Computed values

## LaRhPdSb₂ (#129)
r2SCAN results
zz component of the La electric-field-gradient tensor in its principal axis system: 1.56 ×10²¹ V/m²
quadrupole asymmetry parameter for lanthanum: 0.00
modulus of the lanthanum nuclear quadrupole coupling e²Qq/h: 7.78 MHz
frequency of the uppermost La NQR line: 1.67 MHz
zz component of the Rh electric-field-gradient tensor in its principal axis system: -4.04 ×10²¹ V/m²
quadrupole asymmetry parameter for rhodium: 0.00

## YMgPd₄Zn₂ (#166)
r2SCAN results
zz component of the Y electric-field-gradient tensor in its principal axis system: -4.11 ×10²¹ V/m²
quadrupole asymmetry parameter for yttrium: 0.00
zz component of the Mg electric-field-gradient tensor in its principal axis system: -0.67 ×10²¹ V/m²
quadrupole asymmetry parameter for magnesium: 0.00
modulus of the magnesium nuclear quadrupole coupling e²Qq/h: 3.22 MHz
frequency of the uppermost Mg NQR line: 0.965 MHz

## CaIn4Bi2 (P21/c)
r2SCAN+rVV10 results
zz component of the Ca electric-field-gradient tensor in its principal axis system: 1.72 ×10²¹ V/m²
quadrupole asymmetry parameter for calcium: 0.95
modulus of the calcium nuclear quadrupole coupling e²Qq/h: 1.70 MHz
frequency of the uppermost Ca NQR line: 0.328 MHz
zz component of the Bi electric-field-gradient tensor in its principal axis system: -51.0 ×10²¹ V/m²
quadrupole asymmetry parameter for bismuth: 0.50

## Li₂FeRh₃O₈ (#166)
r2SCAN+U results
zz component of the Rh electric-field-gradient tensor in its principal axis system: 3.79 ×10²¹ V/m²
quadrupole asymmetry parameter for rhodium: 0.30

## CaCuGe2O6 (P21/c)
r2SCAN+U results
zz component of the Ca electric-field-gradient tensor in its principal axis system: -3.53 ×10²¹ V/m²
quadrupole asymmetry parameter for calcium: 0.36
modulus of the calcium nuclear quadrupole coupling e²Qq/h: 3.48 MHz
frequency of the uppermost Ca NQR line: 0.735 MHz
zz component of the Cu electric-field-gradient tensor in its principal axis system: -17.1 ×10²¹ V/m²
quadrupole asymmetry parameter for copper: 0.53

## LiInMo₂O₈ (#15)
r2SCAN results
zz component of the Li electric-field-gradient tensor in its principal axis system: -0.03 ×10²¹ V/m²
quadrupole asymmetry parameter for lithium: 0.73
modulus of the lithium nuclear quadrupole coupling e²Qq/h: 0.029 MHz
frequency of the uppermost Li NQR line: 0.016 MHz
zz component of the In electric-field-gradient tensor in its principal axis system: 4.79 ×10²¹ V/m²
quadrupole asymmetry parameter for indium: 0.61

## TaRuRh2 (P4/mmm)
r2SCAN results
zz component of the Ta electric-field-gradient tensor in its principal axis system: 1.35 ×10²¹ V/m²
quadrupole asymmetry parameter for tantalum: 0.00
modulus of the tantalum nuclear quadrupole coupling e²Qq/h: 104 MHz
frequency of the uppermost Ta NQR line: 22.2 MHz
zz component of the Ru electric-field-gradient tensor in its principal axis system: -1.88 ×10²¹ V/m²
quadrupole asymmetry parameter for ruthenium: 0.00

## La₃IrGa (#12)
r2SCAN results
zz component of the Ga electric-field-gradient tensor in its principal axis system: 5.53 ×10²¹ V/m²
quadrupole asymmetry parameter for gallium: 0.37
modulus of the gallium nuclear quadrupole coupling e²Qq/h: 22.9 MHz
frequency of the uppermost Ga NQR line: 11.7 MHz